DFT results

According to r²SCAN+DMFT at 600 K with a fixed double counting, paramagnetic, Ni3Rh5 (space group P-6m2) (double counting: fixed, bands: r2scan, kelvin: 600) has a calculated paramagnetic-phase band gap from dynamical mean-field theory of 0.0 eV, a maximum single-axis long-lived local moment of the paramagnetic phase from DMFT of 0.27 μ_B and a largest unscreened (instantaneous) local moment along one axis within DMFT of 1.28 μ_B. At the r²SCAN level, CrGe2 (space group P6_222, hexagonal) (spin-restricted) shows an average volume per atom of 14 Å3/atom. According to r²SCAN+U, VCr5O10 (space group P1, triclinic) has a modulus of rigidity (G) of 109 GPa and an E of 278 GPa. According to r²SCAN, GaInO (space group P2_1/c, monoclinic) has a magnetic moment of 0.0 μ_B/atom. According to r²SCAN, TiSi3 (space group I4/mmm, tetragonal) has an average volume per atom of 14 Å3/atom. According to r²SCAN, ordered W4.75Mo0.25Si (space group P4mm, tetragonal) has a density ρ of 16.77 g/cm^3, an energy relative to the most stable decomposition products of 10 meV per atom, a crystal binding energy relative to isolated atoms of 7.41 eV/atom and a DOS at E_F of 0.32 per eV per atom. According to r²SCAN, a (02-21)-oriented surface of MgLa2GeO6 (space group R-3, rhombohedral) has a surface formation energy of 1.4 J/m^2. According to HSE06, WAg4O5 (space group P42_12, tetragonal) has an average volume per atom of 16 Å3/atom. At the r²SCAN level, the (010) surface of Ti2Mn3Al (space group C2/m) shows a surface formation energy of 1.8 J/m^2. At the r²SCAN level, ordered Fe3Sn0.5Ge0.5 (space group P4/mmm, tetragonal) shows a formation energy per atom of 0.0 eV/atom. At the r²SCAN+rVV10 level, a (100)-oriented surface of Sn2Pb2AuRb2Cs (space group Pmmn, orthorhombic) shows a surface formation energy of 0.3 J/m^2. According to HSE06, Na2RuTaO6 (space group P21/c) has a calculated direct gap E_g^dir of 1.86 eV. At the r²SCAN+rVV10 level, Cu5Se3 (space group P21/c) shows a magnetic moment of 0.0 μ_B/atom. According to r²SCAN+rVV10, Ti5As2 (space group Cmmm, orthorhombic) has a formation energy per atom of -0.8 eV/atom. According to r²SCAN, Ru2FeRe3B6 (space group P-6m2, hexagonal) has a formation energy per atom of -0.3 eV/atom. According to r²SCAN, Au6AgBa2 (space group P31m, trigonal) has a calculated band gap of 0.0 eV.